{"formula": "GeSi5C5Sn", "sg": "No. 146", "case": "biaxially strained by -2% in the (0001) plane", "xc": "DFT (PBE)", "static k value": 12.6}
{"formula": "RbLi6BiO6", "sg": "R-3m", "xc": "DFT (PBE)", "static k value": 9.7}
{"formula": "HfMgO3", "sg": "No. 12", "xc": "DFT (PBE)", "static k value": 10.3}
{"formula": "CdZnTe2", "sg": "P-4m2", "xc": "DFT (PBE)", "remark": "doubtful", "static k value": 13.0}
{"formula": "Ga2InLuO6", "sg": "No. 164", "xc": "DFT (PBEsol)", "static k value": 15.7}
{"formula": "Rb2SiF6", "sg": "No. 225", "case": "at the lattice parameters of K2SiF6", "xc": "DFT (PBEsol)", "static k value": 4.3}
{"formula": "ScAgPBr", "sg": "No. 160", "xc": "DFT (PBE)", "static k value": 17.2}
{"formula": "In3AlP4", "sg": "No. 215", "xc": "DFT (PBEsol)", "remark": "doubtful", "static k value": 13.1}
{"formula": "ferroelectric NbLiO3", "case": "under uniaxial strain of +1.6% in the [0001] direction", "xc": "DFT (PBEsol)", "static k value": 36.7, "experiment": "unstrained NbLiO3 (R3c): static permittivity 28 (single crystal, along polar axis)"}
{"formula": "Mg4GeSiO8", "sg": "No. 216", "xc": "DFT (PBEsol)", "static k value": 8.2}
{"formula": "6H-SiC", "case": "pressure 12 GPa, P63mc form 2 before optimization", "xc": "DFT (PBEsol)", "static k value": 10.3, "experiment": "SiC (6H, P63mc) at ambient pressure: static permittivity 9.7"}
{"formula": "Zn3S2Se", "sg": "No. 44", "case": "biaxially strained by -2% in the (010) plane", "xc": "DFT (PBEsol)", "static k value": 9.2}
{"formula": "AlIn5P4As2", "sg": "No. 8", "xc": "DFT (PBEsol)", "remark": "doubtful", "static k value": 14.5}
{"formula": "Zn2SSe", "sg": "No. 156", "xc": "DFT (PBE)", "static k value": 9.9}
{"formula": "delafossite RhCuO2", "sg": "No. 166", "case": "biaxially strained by +3% in the (0001) plane", "xc": "DFT (PBEsol)", "remark": "doubtful", "static k value": 13.2}
{"formula": "SiGeO4", "sg": "Cmmm", "case": "-1.5% biaxial strain in the (001) plane", "xc": "DFT (PBEsol)", "static k value": 11.5}
{"formula": "MgZnO2", "sg": "P3m1", "case": "+1% biaxial strain in the (0001) plane", "xc": "DFT (PBEsol)", "static k value": 7.8}
{"formula": "Si2N2O", "sg": "Cmc21", "case": "+2.4% uniaxial strain along [010]", "xc": "DFT (PBE)", "static k value": 6.3, "experiment": "unstrained Si2N2O (orthorhombic, Cmc21): static permittivity 6.1 (ceramic, sintered with Li2O additive)"}
{"formula": "zinc-blende CdS", "sg": "No. 216", "case": "biaxially strained by +1.5% in the (111) plane", "xc": "DFT (PBE)", "remark": "doubtful", "static k value": 10.6, "experiment": "unstrained CdS (P63mc): static permittivity 9.5 (298 K)"}
{"formula": "ferroelectric orthorhombic HfO2", "xc": "DFT (PBE)", "static k value": 23.3, "experiment": "HfO2 (orthorhombic ferroelectric, Pca21): static permittivity 30 (approximate value, polycrystalline film)"}
{"formula": "zircon-type BNbO4", "xc": "r2SCAN+D3(BJ)", "static k value": 16.5}
{"formula": "GaInSc2O6", "sg": "No. 146", "xc": "DFT (PBEsol)", "static k value": 17.4}
{"formula": "beta-Ge3N4", "sg": "No. 176", "xc": "DFT (PBE)", "static k value": 10.3, "experiment": "Ge3N4 (amorphous): static permittivity 8 (film, vapor deposited, average over growth temperatures)"}
{"formula": "Mg2TiGeO6", "sg": "R3", "xc": "DFT (PBE)", "static k value": 16.4}
{"formula": "orthorhombic CaCl2", "sg": "No. 58", "xc": "DFT (PBEsol)", "static k value": 7.2, "experiment": "static permittivity 10.5 (deformed rutile)"}
{"formula": "Al3PAs2", "sg": "No. 44", "xc": "DFT (PBEsol)", "static k value": 11.2}
{"formula": "CdSiO3", "sg": "R-3c", "case": "on the lattice of MgSiO3", "xc": "DFT (PBE)", "static k value": 15.5}
{"formula": "ZnCdMg2O4", "sg": "No. 166", "xc": "DFT (PBEsol)", "static k value": 16.3}
{"formula": "Na3K2Cl5", "sg": "No. 139", "xc": "r2SCAN meta-GGA", "static k value": 8.1}
{"formula": "ZrCl4", "sg": "No. 13", "xc": "PBE+D3(BJ)", "static k value": 6.1}
{"formula": "CdMgBr2I2", "sg": "Pmm2", "xc": "PBE+D3(BJ)", "static k value": 7.1}
{"formula": "BC2N", "sg": "No. 17", "case": "biaxially strained by -0.8% in the (010) plane", "xc": "DFT (PBEsol)", "static k value": 6.6}